DFT results

Cd2SSe (Amm2, No. 38)
functional: r²SCAN+rVV10
remark: doubtful: it includes the strain energy of another functional's geometry
formation energy: -0.58 eV per atom

tetragonal tungsten(VI) oxide (P4/nmm, No. 129)
functional: DFT (PBEsol)
remark: doubtful
electron effective mass: 0.24 m_0
experiment: WO3 (P21/c): electron mass = 0.9 m_e (298 K, approximate value)

SnSiGe2 (P-4m2, No. 115)
functional: LAK
atomic volume: 26.1 A^3/atom

VCuI2F (C2/m, No. 12)
functional: r2SCAN meta-GGA
total magnetic moment per atom: 0.00 μB per atom